Simulation summary

[PBE0-D3(BJ)] gaseous AsMe2(OH): central-atom-to-ligand As-C distance = 1.952 Å, central-atom-to-ligand As-O distance = 1.810 Å, q(As) of the central atom, IAO = 0.80 e, QTAIM atomic charge q(As) at the central atom = 1.19 e
[PBE0-D3(BJ)] gaseous AsPh3: central-atom-to-ligand As-C distance = 1.953 Å, q(As) of the central atom, IAO = 0.54 e, QTAIM atomic charge q(As) at the central atom = 0.96 e
[PBE0-D3(BJ)] gaseous AsPhCl2: central-atom-to-ligand As-C distance = 1.937 Å, central-atom-to-ligand As-Cl distance = 2.185 Å, q(As) of the central atom, IAO = 0.73 e, QTAIM atomic charge q(As) at the central atom = 1.23 e
[PBE0-D3(BJ)] gaseous AsMe2I: central-atom-to-ligand As-C distance = 1.960 Å, central-atom-to-ligand As-I distance = 2.568 Å, q(As) of the central atom, IAO = 0.51 e, QTAIM atomic charge q(As) at the central atom = 0.83 e
[ωB97X-D3(BJ)] gaseous AsEt2, name: diethylarsenic: arsenic–carbon distance (centre to ligand) = 1.963 Å, bond angle ∠(C–As–C) = 96 deg